First-principles data

When interstitial Li near the interface of amorphous Al2O3 on amorphous InGaZn4O7 (1.3 Å into the amorphous Al2O3 from interface 1, bonded to 4 O at charge +1) is calculated with TASK (remark: one site in one model; shallow levels aren't counted), the thermodynamically stable charge state for all Fermi levels in the gap of amorphous InGaZn₄O₇ is 1 e.

We ran TASK on substitutional hafnium (Hf_Zn) near the interface in an amorphous HfO₂-on-InGaZn₄O₇ stack, both layers amorphous (1.5 Å into the amorphous InGaZn4O7 from interface 1, at a site bonded to 4 O) (remark: one site in one model; shallow levels aren't counted; includes a wider rearrangement of the stack) and found that its thermodynamically stable charge state for all Fermi levels in the gap of amorphous InGaZn₄O₇ is 2 e.